Calculated properties

With r2SCAN+rVV10, we obtain for AlMe2Cl adsorbed on fluorinated anatase TiO2(101), with 5.2 terminal F and 5.2 bridging F per nm² (coverage 0.86 per nm², intact) (remark: a bond of the surface opens) a surface deformation energy of 2.70 eV, a deformation energy of the adsorbate of 0.88 eV, an E_int between the deformed adsorbate and surface of -4.43 eV and a nonlocal correlation contribution to the adsorption energy (dispersion) of -0.35 eV.
With DFT-r2SCAN, we obtain for a Ga atom (neighbours O at 1.78, 1.88 and 1.93 Å; nearest metal Ga at 2.97 Å; 1.7 Å from the defect) with the most spin in its sphere at an O vacancy (charge +1; the missing O was bonded to 4 Ga; nearest metals Ga at 1.7 Å, Ga at 2.1 Å, Ga at 2.2 Å, Ga at 2.3 Å and Ga at 3.3 Å) in amorphous Ga2O3 (remark: not checked against measurements; a learned potential made the glass; this method's Ga and In couplings were 30 to 70% too small in two measured radicals; the isotropic part lacks core polarization; this form is never the stable one in HSE06) an a_iso for ⁶⁹Ga of 2652 MHz, a ⁶⁹Ga hyperfine tensor principal component with the smallest absolute value of 2573 MHz, a ⁶⁹Ga HFC tensor principal value of intermediate magnitude of 2575 MHz and a ⁶⁹Ga hyperfine tensor eigenvalue of greatest magnitude of 2807 MHz.
Calculations on an O atom (neighbours Ga at 1.82 Å (which has 4 O), In at 2.10 Å (5 O), In at 2.17 Å (6 O)) in amorphous In-Ga-Zn oxide (In:Ga:Zn = 2:1:1) (defect-free, quenched sample 5) with r2SCAN ΔSCF (remark: not checked against measurements; a learned potential made the glass) yield a ΔE_B(O 1s) with respect to the pristine-film O average of 0.09 eV.
With r2SCAN+rVV10, we obtain for a surface Al atom (bonded to 6 O; 0.7 Å below the adsorbate-free surface's top heavy atom) beside reacted SiCl4 (split into Cl3Si (on Al and O) and Cl (on Al)) on clean α-Al₂O₃(0001) (surface coverage 0.73 nm⁻²) (remark: other products may be lower) a shortest Al–O bond of 1.73 Å and a longest Al–O bond of 2.10 Å.
With PBE0-D3(BJ)//ωB97X-D3(BJ), we obtain for the product complex of the gas-phase reaction Si(CH3)3(OCH3) + HOSiH2OSiH2OH → Si(CH3)3(OSiH2OSiH2OH) + CH3OH (singlet; path: proton relay through the neighboring OH; second reactant: a molecular model of a pair of neighbouring silanols; surface modeled: silica) (remark: not checked against measurements) an enthalpy at 298 K with respect to the infinitely separated reactants of -68.4 kJ/mol.
Calculations on an In atom (bonded to 5 O at 2.05 to 2.30 Å) in amorphous In2O3 (defect-free, quenched sample 2) with r2SCAN with semicore states (remark: such values missed their lab check, which had only other elements; a learned potential made the glass) yield a ¹¹⁵In NQCC (C_Q) of -119 MHz.
With PBE0-D3(BJ)//ωB97X-D3(BJ), we obtain for the gas-phase dissociative ionization e⁻ + Mo(allyl)3 → Mo(allyl)2⁺ + allyl + 2 e⁻ (remark: not checked against measurements) a thermochemical reaction threshold ΔE(0 K) of 8.75 eV.
With rev-vdW-DF2, we obtain for SiH₃F/t-MoSi₂(112) (Si-terminated) (remark: this method missed its lab check) a chemisorption or physisorption energy (negative if bound) of -0.29 eV and a formation energy E_f with respect to gaseous HF, SiH₄ and H₂ of -1.39 eV.
Calculations on an In atom (with a share of the trapped electrons; neighbours O at 2.13, 2.17, 2.21 and 2.27 Å; nearest metal In at 2.76 Å; 2.05 Å from the defect) at an O vacancy (charge 0; the missing O was bonded to 4 In; nearest metals In at 2.0 Å, In at 2.1 Å, In at 2.5 Å, In at 2.5 Å and Ga at 3.5 Å) in underdense amorphous InGaZnO₄ of density 5.53 g/cm³ with LAK on r2SCAN geometries (remark: such values missed their lab check, which had only other elements; a learned potential made the glass) yield a ¹¹⁵In NQCC (C_Q) of 244 MHz and an EFG asymmetry parameter η of 0.89.
Calculations on heavily doped SiGe (F-43m) with 3.12% substitution of Si by B ([B] = 7.3×10²⁰ cm⁻³) (ordered alloy, neutral dopants in a periodic supercell, undoped r2SCAN lattice parameters, without SOC) with TASK on r2SCAN geometries (remark: not checked against measurements) yield a penetration of the Fermi level into the valence band of the impurity-free host with as many holes in a uniform negative background of 0.329 eV.
Calculations on a pair of neutral Rh atoms in vacuum (lowest electronic state identified) with scalar-relativistic r2SCAN yield a highest occupied orbital eigenvalue ε_H at 0.8 Å of -4.22 eV, a highest occupied orbital eigenvalue ε_H at 0.9 Å of -4.36 eV, a highest occupied orbital eigenvalue ε_H at 1 Å of -4.31 eV, a highest occupied orbital eigenvalue ε_H at 1.1 Å of -4.37 eV, a highest occupied orbital eigenvalue ε_H at 1.2 Å of -4.14 eV and a highest occupied orbital eigenvalue ε_H at 1.3 Å of -3.46 eV.
Calculations on an N atom (bonded to 3 Si at 1.68 to 1.73 Å; 6.8 Å into the amorphous Si3N4 from the interface) in a stack of SiO₂/Si₃N₄ (model 2) with r2SCAN ΔSCF on HSE06 geometries (remark: atoms' shifts narrowly missed their lab check; one small model of the interface) yield an E_B − ⟨E_B⟩ for N 1s (average taken inside the amorphous Si₃N₄) of -0.03 eV.
With r2SCAN with HSE06 band edges, we obtain for the Cᵢ defect in diamond cubic silicon (μ_i = μ_i(pure element) for every species) (remark: a lower state may be missing; not checked against measurements) a formation energy with the Fermi level at midgap of 3.71 eV and an equilibrium charge state for a mid-gap Fermi level of 0.00 e.
Calculations on a 180° ferroelectric domain wall lying in the (10-10) plane of wurtzite SiC (zigzag 180° wall with IDB* atomic structure, -2% biaxial strain ⊥ P_s) with r2SCAN+rVV10 (remark: not checked against measurements) yield a wall energy of 528.1 mJ/m², a domain-wall motion barrier per unit wall area of 1107.1 mJ/m² and a ΔP across the domain wall of 400.5 μC/cm².
With optB88-vdW//r2SCAN+rVV10, we obtain for the reaction SiMe3(NHSiMe3) → hmds* + H* (by N-H scission, with the H going to the surface's N; SiMe3(NHSiMe3) = hexamethyldisilazane) on bare TiN(100) slab (in-plane cell area 1.16 nm²) (remark: r2SCAN+rVV10 missed its lab check on barriers) an E_TS − E_IS, with the adsorbed state as initial state (IS) of 0.98 eV and an apparent activation energy relative to the separated reactants of 0.00 eV.
With r2SCAN+rVV10, we obtain for Ti-doped tetragonal Hf₀.₅Zr₀.₅O₂ (P42/nmc) with 6.25% of the cation sites substituted (ε_xx = ε_yy = +1% referred to the polar phase's (111) plane, this phase's own lowest-energy orientation, one SQS realization, Hf₁₅Zr₁₅Ti₂O₆₄) (remark: the tetragonal cell is distorted, and is tetragonal only on average) an effective coordination of Ti atoms of 4.9, a mean bond length around Ti of 1.929 Å, an effective coordination of Hf atoms of 6.1, a mean bond length around Hf of 2.108 Å, an effective coordination of Zr atoms of 6.7 and a mean bond length around Zr of 2.152 Å.
With rev-vdW-DF2, we obtain for CH₃C(CH₂)OH* on Al/Co-terminated CoAl(110) a change in zero-point energy upon adsorption of -0.02 eV, a Bader net charge Q_ads of -0.76 e, a work-function difference between the surface with and without the adsorbate, one adsorbate per 0.91 nm² of -0.82 eV and an upper end of the adsorbate's harmonic vibrational spectrum of 3398 cm^-1.
Calculations on an O atom (bonded to 2 In and 2 Zn; 3.33 Å from the defect) at an O vacancy (charge 0; the missing O was bonded to 2 In and 1 Zn; nearest metals In at 1.7 Å, Zn at 1.7 Å, In at 1.8 Å, Zn at 3.4 Å and Zn at 3.5 Å) in a-In-Zn-O (cation ratio In:Zn = 1:1) with HSE06 on r2SCAN geometries (remark: such values missed their lab check; a learned potential made the glass; the sign means little, as η is near 1) yield a ¹⁷O quadrupolar coupling constant C_Q of -2.75 MHz.
With r2SCAN+rVV10, we obtain for a free-standing (011) slab of polar orthorhombic (Pca21) ZrO₂ with 5 cation layers (polar axis [001], no adsorbates) (remark: not checked against measurements; it may have no barrier to the lower form; only metastable) a vacuum level of the positively polarized surface relative to the negatively polarized surface of -1.31 eV.
Calculations on the etch step (*O)2SiF(OH) + H2O(g) → (*O)SiF(OH)2 + *OH (H2O breaking the Si-O back bond) on a-SiO₂ with 4.1 OH/nm² (bonded neighbors of one Si in the initial state: F (1.59 Å), O (1.59 Å), O (1.61 Å), O (1.63 Å), lateral cell area 1.45 nm²) with transition-state theory on r2SCAN+rVV10 (remark: this method missed its lab check on barriers; one patch of a glass that a learned potential made; one site of one small amorphous model; the reference surface relaxed to a lower form; the surface is metastable, as it has a lower form) yield a common logarithm of the reaction frequency per free site in s⁻¹ at 250 °C, gas supplied at 1 Torr of -4.0, a common logarithm of the reaction frequency per free site in s⁻¹ at 600 °C, gas supplied at 1 Torr of -1.6, a common logarithm of the elementary-step rate constant in s⁻¹ at 25 °C, referenced to the adsorbed state of -10.8, a common logarithm of the elementary-step rate constant in s⁻¹ at 250 °C, referenced to the adsorbed state of -1.1 and a common logarithm of the elementary-step rate constant in s⁻¹ at 600 °C, referenced to the adsorbed state of 4.1.
Calculations on an O atom (neighbours Ga at 1.79 Å (which has 4 O), Zn at 1.93 Å (4 O), Zn at 1.94 Å (4 O); 3.59 Å from the defect) at an O vacancy (charge +2; the missing O was bonded to 1 In, 1 Ga and 2 Zn; nearest metals Ga at 2.0 Å, Zn at 2.1 Å, Zn at 2.6 Å, In at 2.7 Å and Zn at 3.2 Å) in a-In–Ga–Zn–O with cation ratio In:Ga:Zn = 1:1:4 with LAK ΔSCF on r2SCAN geometries (remark: not checked against measurements; a learned potential made the glass; includes a lasting rearrangement of the glass; without the cell's charged background, about 0.2 eV higher per unit of positive charge) yield a ΔE_B(O 1s) with respect to the pristine-film O average of 0.06 eV.
With ωB97M-V/SMD//B3LYP-D4 with no outer waters, we obtain for the aqueous species C₇H₆O₃ (singlet, protonated at carboxyl O and phenolic O; ligand, in any protonation state: salicylate) a HOMO energy of -8.823 eV, an energy of the lowest unoccupied molecular orbital (which may be diffuse) of 0.393 eV, a ΔG_solv (implicit solvent) of -26.5 kJ/mol and a dipole moment μ of 3.48 D.
With DFT-r2SCAN, we obtain for a freestanding (100) thin film (t = 0.77 nm) of NiSi (nickel monosilicide) (Pnma) (slab of 12 atomic layers cleaved to leave Si 0.87 Å above the underlying Ni plane on each face, upper face carrying an ordered array of 5.4 O adatoms per nm²) a density of states at the Fermi energy per conductor atom of 0.387 states/(eV atom).
With LDA on r2SCAN+rVV10 geometries, we obtain for the W/o-Hf₀.₅Zr₀.₅O₂/W stack in short circuit ((001)-oriented Pca2_1 film, (110)-oriented metal) (8 cation layers thick, ordered alloy, bcc W strained to match the film, abrupt interfaces, single domain, polarization relative to cubic fluorite, 1/2 extra H per outermost cation at the top interface, P pointing away from that interface) (remark: not checked against measurements) an out-of-plane electric field E_film (negative if opposed to the polarization P) of 0.3 MV/cm.
Calculations on [AsO₂(C₂H₃O₂)(OH)]⁻(aq) (distorted tetrahedral, singlet, ligand bound by 1 carboxyl O; ligand, in any protonation state: acetate) with B3LYP-D4/C-PCM with no outer waters yield a length of the bond between As and the carboxyl O of the ligand of 1.859 Å, an As–O bond length for the oxo ligand of 1.652 Å and an arsenic–hydroxide bond length of 1.770 Å.
Calculations on the reaction RuF2* + H* → RuF* + HF* on Al-terminated RuAl(100) with rev-vdW-DF2 (remark: this method missed its lab check; only an estimate, as no saddle converged) yield an energy barrier measured from the isolated adsorbed reactants of 1.59 eV.
With DFT-HSE06, we obtain for tetragonal Hf₀.₅Zr₀.₅O₂:Sc,Ta (P42/nmc, 12.5% Sc and 12.5% Ta relative to all cations) (zero stress, one Hf₁₂Zr₁₂Sc₄Ta₄O₆₄ special quasirandom structure (SQS)) (remark: not checked against measurements; the tetragonal cell is distorted, and is tetragonal only on average) a computed E_g (counting any defect levels) of 5.54 eV.
Calculations on decomposition of adsorbed CH₂NH₂ to adsorbed CH₂ and adsorbed NH₂ on Al/Ir-terminated IrAl(110) with harmonic transition-state theory on optB88-vdW//rev-vdW-DF2 (remark: the same calculation in rev-vdW-DF2 missed its lab check on barriers) yield a log10 of the forward rate coefficient in s⁻¹ at 200 °C of 1.6, a log10 of the forward rate coefficient in s⁻¹ at 300 °C of 3.6, a log10 of the forward rate coefficient in s⁻¹ at 400 °C of 5.1 and a log10 of the site-normalized backward rate constant in s⁻¹ at unit coverages, 300 °C of 4.5.
With ωB97M-V/SMD//B3LYP-D4, we obtain for the aqueous cleavage of the Si-O bond of SiH3-OH by HF (3 further explicit waters, etchant at 1 mol/L, associative path) (remark: this method missed its lab check; in ωB97M-V/SMD it lies below a neighboring minimum, so is no barrier from that side) a ΔG(separated reactants → TS1) for Si-F formation with 2 H transfers at 25 °C of 52.6 kJ/mol and a G_rel of the 2nd TS (2 H transfers, T = 25 °C, zero at isolated reactants) of 52.9 kJ/mol.
With LAK on r2SCAN geometries, we obtain for heavily doped SiGe (F-43m) with 3.12% substitution of Ge by Al ([Al] = 7.3×10²⁰ cm⁻³) (ordered alloy, neutral dopants in a periodic supercell, undoped r2SCAN lattice parameters, without SOC) (remark: the same calculation in HSE06 missed its lab check) a computed change in E_g with doping (host-like valence edge to host-like conduction edge) of -0.050 eV.
With HSEsol, we obtain for the B_Si defect in zircon-type hafnium silicate (minimum-energy configuration at every charge state) (remark: not checked against measurements) a lowest principal value of the elastic dipole tensor for q = -1, E_F = E_VBM (positive = expansive) of -13.4 eV, an intermediate principal value of the elastic dipole tensor (positive = expansive) for charge state -1, Fermi level at the VBM of -8.6 eV and a maximum eigenvalue of the elastic dipole tensor P_ij for q = -1 and E_F = E_VBM (positive = expansive) of -8.6 eV.
Calculations on the reaction [C2H3O2]* + HfCl4 → Cl* + [C2H3O2]HfCl3* at a full inhibitor layer of acetic acid (bound by AcOH + OH* → C2H3O2* + H2O; 3.9 per nm²), less one molecule per cell, on a-Ta₂O₅ (4.7 OH/nm²) (in-plane cell area 1.27 nm²) with HSE06-D3(BJ)//r2SCAN+rVV10 (remark: not checked against measurements; in the adsorbed product the ligand only bridges to the surface; one patch of a glass that a learned potential made; the slab has a lower form) yield a ΔE_rxn (separated reactants → adsorbed products) of -2.14 eV.